Simulation summary

r2SCAN gives the 119Sn Mössbauer parameters of tetragonal TiPd9Sn2 (P4/mmm) a Sn Mössbauer isomer shift with respect to CaSnO3 or SnO2 of 1.70 mm/s, a Sn quadrupole splitting of -0.05 mm/s, an EFG tensor eigenvalue V_zz for Sn of 0.64 ×10²¹ V/m² and an electric field gradient asymmetry η at the tin nucleus of 0.00. r2SCAN predicts that the 119Sn Mössbauer parameters of orthorhombic CeRh2Sn (Amm2) has a Sn Mössbauer isomer shift with respect to CaSnO3 or SnO2 of 1.57 mm/s, a Sn quadrupole splitting of -0.94 mm/s, an EFG tensor eigenvalue V_zz for Sn of 10.7 ×10²¹ V/m² and an electric field gradient asymmetry η at the tin nucleus of 0.57.